{"compound": "tetragonal Ti3FeIr2", "space_group": "P4/mmm, No. 123", "method": "DFT-PBEsol", "mean density of states in a window of roughly ±0.4 eV centred on EF [states/eV per atom]": 0.826}
{"compound": "monoclinic KRbNbBr2I4", "space_group": "C2, No. 5", "method": "DFT-r2SCAN", "cell volume per atom [Å³/atom]": 38.5}
{"compound": "tetragonal Cs2TaBr4I2", "space_group": "I4/mmm, No. 139", "method": "DFT (LDA)", "mean density of states in a window of roughly ±0.4 eV centred on EF [states/eV per atom]": 0.680}
{"compound": "tetragonal La3Cu4P4O2", "space_group": "I4/mmm, No. 139", "system": "neutral P_Cu, supercell size: 26 atoms", "method": "DFT-r2SCAN", "mean outward relaxation of the nearest neighbours around the defect [Å]": -0.021, "largest displacement magnitude among host-lattice atoms [Å]": 0.261}
{"compound": "Pd2P", "space_group": "Cmc21", "method": "r²SCAN+SOC", "remark": "doubtful: it includes the strain energy of another functional's geometry", "E_f [eV per atom]": -0.44}
{"compound": "tetragonal BeZnSn2As4", "space_group": "I-42m, No. 121", "system": "neutral Va_Sn, supercell size: 32 atoms", "method": "DFT-HSE06", "theoretical widest DOS gap near the Fermi level EF [eV]": 0.277, "theoretical E_LUMO − E_HOMO [eV]": 0.000}
{"compound": "rhombohedral Pd2CuIn4", "space_group": "R-3m, No. 166", "system": "neutral Cu_Pd, vs. pure elements, 28 atoms/cell", "method": "optPBE-vdW", "remark": "doubtful: it includes the strain energy of another functional's geometry", "E_f [eV]": 0.85}
{"compound": "orthorhombic MgVO3", "space_group": "Cmcm, No. 63", "system": "Ga_V, sublattice concentration 1/6", "method": "DFT-PBEsol", "net spin magnetisation per cell [μB]": 4, "maximum local spin moment [μB]": 0.646}
{"compound": "Sn3S2Se4", "system": "neutral Va_Sn (next to 1 S and 5 Se) in a sheet, supercell size: 27 atoms", "method": "DFT-PBEsol", "valence band maximum below the vacuum level [eV]": 5.55}
{"compound": "orthorhombic H2HgNCl", "space_group": "Pmma, No. 51", "method": "HSE06+D3", "theoretical E_gap [eV]": 3.87}
{"compound": "Nb2CrB2", "space_group": "P4/mbm", "method": "DFT-PBEsol", "mean density of states in a window of roughly ±0.4 eV centred on EF [states/eV per atom]": 0.357}
{"compound": "tetragonal La5Ag", "space_group": "P4/mmm, No. 123", "system": "Cd_Ag, sublattice concentration 1/4", "method": "PET-MAD-S 1.6 (machine-learned potential)", "remark": "doubtful: it relaxed to a cell whose proportions differ from the given one's by over 8%", "energy of substitution [eV]": -0.23}
{"compound": "cubic WCr4Ga", "space_group": "F-43m, No. 216", "system": "Cd_Ga, sublattice concentration 1/4", "method": "WC", "remark": "doubtful: it includes the strain energy of another functional's geometry", "energy of substitution [eV]": 0.94}
{"compound": "tetragonal FeZn2", "space_group": "I41/amd, No. 141", "method": "DFT-r2SCAN", "elastic stiffness constant C13 [GPa]": 111.2, "elastic stiffness constant C33 [GPa]": 147.6, "elastic stiffness constant C44 [GPa]": 90.59, "maximum local spin moment [μB]": 2.840, "Hill-averaged Poisson ratio": 0.313, "longitudinal sound velocity vl (polycrystalline) [km/s]": 4.912}
{"compound": "rhombohedral BeHgZn2S4", "space_group": "R3m, No. 160", "method": "DD-RSH-CAM", "theoretical widest DOS gap near the Fermi level EF [eV]": 2.377, "theoretical E_LUMO − E_HOMO [eV]": 2.377}
{"compound": "BaPdSn3", "system": "thin film exposing the (100) face, thickness: approx. 10 Å", "method": "DFT-PBEsol", "WF [eV]": 3.82}
{"compound": "monoclinic LaCuS2", "space_group": "P21/c, No. 14", "system": "As_S (3-fold site), sublattice concentration 1/16", "method": "DFT-PBEsol", "remark": "doubtful", "net spin magnetisation per cell [μB]": 0.192, "maximum local spin moment [μB]": 0.035}
{"compound": "Tl2HgGeTe4", "space_group": "I-42m", "system": "(100) surface, 8.3 Å film", "method": "DFT-PBEsol", "E_vac − E_CBM [eV]": 4.36}
{"compound": "wakefieldite (yttrium orthovanadate)", "system": "K_Y, sublattice concentration 1/6", "method": "DFT-HSE06", "remark": "doubtful: it includes the strain energy of another functional's geometry", "energy of substitution [eV]": 12.47}
{"compound": "orthorhombic CrAl", "space_group": "Pnma, No. 62", "system": "neutral Va_Cr (next to 10 Al and 4 Cr), supercell size: 32 atoms", "method": "mBEEF", "remark": "doubtful: the moment doesn't fit the electron count, so bands are partly filled on this k-mesh", "net spin magnetisation per cell [μB]": 2.537, "maximum local spin moment [μB]": 2.824}
{"compound": "rhombohedral BaPdAg2", "space_group": "R-3m, No. 166", "system": "(11-20) surface, 9.3 Å thick film", "method": "DFT (LDA)", "mean density of states in a window of roughly ±0.2 eV centred on EF [states/eV per atom]": 0.480}
{"compound": "Zn3Mo2O9", "space_group": "P21/m", "system": "Rh substituting for Zn (site 3 of 3), 1 in 6", "method": "DFT-PBEsol", "theoretical widest DOS gap near the Fermi level EF [eV]": 0.872, "theoretical E_LUMO − E_HOMO [eV]": 0.872}
{"compound": "hexagonal Ta4GaGeC2", "space_group": "P-6m2, No. 187", "method": "r²SCAN+rVV10", "mean density of states in a window of roughly ±0.4 eV centred on EF [states/eV per atom]": 0.364}
{"compound": "tetragonal Ni2AuIn", "space_group": "P4/mmm, No. 123", "system": "neutral In_Au, supercell size: 32 atoms", "method": "r²SCAN+rVV10", "remark": "doubtful: the average over energy may be far from the value at the Fermi level itself, and can even change the other way", "mean density of states in a window of roughly ±0.4 eV centred on EF [states/eV per atom]": 0.422}